Compound & Symmetry & measured & Theory & Result \\
\hline
Na2LiVS4 & I-42m & - & r2SCAN & electronic permittivity 5.72; lowest optical vibration 71 cm⁻¹; highest vibration at Γ, with the longitudinal shift 504 cm⁻¹; frequency of Na in step with its own copies 131 cm⁻¹ \\
CsBrF$_6$ & R$\bar{3}$, #148 & - & r2SCAN & electronic permittivity 2.37; lowest optical vibration at Γ 67 cm⁻¹; highest vibration at Γ, with the longitudinal shift 589 cm⁻¹ \\
Na$_4$SiO$_4$ & P$\bar{1}$, #2 & - & r2SCAN & electronic permittivity 2.39; lowest optical vibration 85 cm⁻¹; highest vibration at Γ, with the longitudinal shift 976 cm⁻¹; polar coupling factor 1/ε∞ − 1/ε0 0.258 \\
Na3AgBr4 & Pm-3m & - & r2SCAN & electronic permittivity 3.37 \\
SrUO$_4$ & R$\bar{3}$m, #166 & - & r2SCAN & electronic permittivity 5.63; lowest optical vibration at Γ 126 cm⁻¹; highest vibration at Γ, with the longitudinal shift 751 cm⁻¹ \\
MgHgCd$_2$Te$_4$ & C2, #5 & - & r2SCAN & electronic permittivity 8.70 \\
Sm$_2$Zr$_2$O$_7$ & Fd$\bar{3}$m, #227 & - & r2SCAN & electronic permittivity 4.43; lowest optical vibration at Γ 42 cm⁻¹; highest vibration at Γ, with the longitudinal shift 763 cm⁻¹; mean frequency of the polar vibrations 136 cm⁻¹ \\
Li5ReN4 & Pmmn & - & r2SCAN & electronic permittivity 4.10; lowest optical vibration at Γ 119 cm⁻¹; highest vibration at Γ, with the longitudinal shift 963 cm⁻¹; lowest polar vibration 222 cm⁻¹; static birefringence 0.43 \\
CaLaNSe & R3m, #160 & - & r2SCAN & electronic permittivity 6.61; lowest optical vibration at Γ 98 cm⁻¹; highest vibration at Γ, with the longitudinal shift 453 cm⁻¹ \\
AlTaO$_4$ & Pbcn, #60 & - & r2SCAN & electronic permittivity 4.50; lowest optical vibration at Γ 90 cm⁻¹; highest vibration at Γ, with the longitudinal shift 870 cm⁻¹ \\
NaSrBO$_3$ & Pnma, #62 & - & HSE06 & electronic permittivity 2.71; lowest optical vibration at Γ 65 cm⁻¹; highest vibration at Γ, with the longitudinal shift 1383 cm⁻¹ \\
ZnNi(CN)4 & I-4m2 & - & r2SCAN & electronic permittivity 2.81; lowest optical vibration at Γ 68 cm⁻¹; highest vibration at Γ, with the longitudinal shift 2262 cm⁻¹ \\
AgI & F$\bar{4}$3m, #216 & electronic permittivity 4.9 (zincblende) & r2SCAN & electronic permittivity 4.63; lowest optical vibration at Γ 96 cm⁻¹; highest vibration at Γ, with the longitudinal shift 115 cm⁻¹; mean frequency of the polar vibrations 96 cm⁻¹ \\
Mg$_9$Se$_8$I$_2$ & P$\bar{3}$m1, #164 & - & r2SCAN & electronic permittivity 5.35; lowest optical vibration at Γ 15 cm⁻¹; highest vibration at Γ, with the longitudinal shift 370 cm⁻¹; least principal static permittivity 9.96 \\
GeCl$_2$ & Pnma, #62 & - & r2SCAN & electronic permittivity 3.89; lowest optical vibration at Γ 25 cm⁻¹; highest vibration at Γ, with the longitudinal shift 335 cm⁻¹ \\
Na2LiAlF6 & Fm-3m & - & r2SCAN & electronic permittivity 1.90 \\